Computed values

We ran DFT-r2SCAN on the (11-20) surface of Co5Cu2 [R-3m, #166] (4.9 Å slab) and found that its electronic density of states near the Fermi level (within about 0.2 eV) is 0.652 states/eV per atom, its spin polarisation near the Fermi level is -50.87 % and its largest local spin magnetic moment μ_spin is 2.099 Bohr magnetons.
When the (010) surface of WIrRh [P2_1/m, #11] (4.3 Å slab) is calculated with DFT-PBEsol, the surface energy σ is 2.73 J m⁻².
We ran optB88-vdW on an As_S center (next to 2 S) in NaTlS3 [Cm, #8] (1 out of 18) and found that its net μ_spin per cell is 0.999 Bohr magnetons and its largest local spin magnetic moment μ_spin is 0.238 Bohr magnetons.
We ran DFT-PBEsol on the (001) surface of LaCoGe2 [Cmcm] (6.3 Å film) and found that its computed energy band gap is 0.00 eV.
When a neutral Va_O center (site 4 of 5) in NbTi5O12 [C2/m, #12] (36-atom supercell) is calculated with HISS, the electronic density of states near the Fermi level (within about 0.4 eV) is 0.271 states/eV per atom.
We ran r²SCAN-L on Mo3VTe2Se6 [Pm, #6] (remark: doubtful: it includes the strain energy of another functional's geometry) and found that its E_f is -0.59 eV/atom.
When AgAl7 [R-3m, #166] is calculated with MACE-MPA-0 (machine-learned potential), the G_Hill is 27.70 GPa, the Young's modulus (Voigt–Reuss–Hill average) is 74.94 GPa, the elastic stiffness constant C11 is 121.4 GPa, the elastic stiffness constant C12 is 66.01 GPa, the elastic stiffness constant C13 is 66.44 GPa and the elastic stiffness constant C33 is 122.3 GPa.
We ran DFT-r2SCAN on the (010) surface of MgNiSi [Pnma, #62] (4.0 Å slab) and found that its surface energy σ is 1.40 J m⁻².
We ran DFT-PBEsol on Pt substituting for Fe in Nb2FeB2 [P4/mbm] (1 in 6) and found that its electronic density of states near the Fermi level (within about 0.4 eV) is 0.533 states/eV per atom, its spin polarisation near the Fermi level is 27.09 %, its net μ_spin per cell is 9.067 Bohr magnetons and its largest local spin magnetic moment μ_spin is 1.709 Bohr magnetons.
We ran DFT-HSE06 on a neutral Va_La center in Mg3La3Ir2Au [P31m, #157] (27-atom cell, μi = μi(pure element)) (remark: doubtful: it includes the strain energy of another functional's geometry) and found that its E_f is 2.97 eV.
When the (100) surface of YZrAs [I4/mmm] (8.1 Å film) is calculated with DFT-r2SCAN, the surface energy σ is 1.46 J m⁻².
We ran DFT-PBEsol on a neutral Va_C center (next to 4 Hf and 2 Zr) in Hf3ZrC4 [Pm-3m, #221] (32-atom supercell) and found that its electronic density of states near the Fermi level (within about 0.4 eV) is 0.197 states/eV per atom.
When LaYO4 [Cm, #8] is calculated with r²SCAN+D3(BJ), the E_f is -3.21 eV/atom.
We ran DFT-r2SCAN on the (100) surface of K4AgCl5 [I4, #79] (9.5 Å slab) and found that its E_vac − E_CBM is 1.68 eV.
When the (11-20) surface of Ba2NiGe [R3m] (8.5 Å film) is calculated with DFT-r2SCAN, the average distance from each atom to its closest neighbor is 2.747 Å, the slab thickness d between the centres of the outermost atoms is 6.781 Å and the smallest interatomic separation is 2.343 Å.
When a Fe_Mg center in Ca3MgN [Pm-3m, #221] (1 out of 8) is calculated with DFT-HSE06, the net μ_spin per cell is 3.999 Bohr magnetons and the largest local spin magnetic moment μ_spin is 3.719 Bohr magnetons.